Cr<sub>6</sub>N<sub>2</sub>AsP (I-42m, No. 121) by LDA (remark: doubtful: it includes the strain energy of another functional's geometry) → mixing energy relative to Cr<sub>3</sub>NAs and Cr<sub>3</sub>NP in the I4/mcm structure -6.081 meV atom⁻¹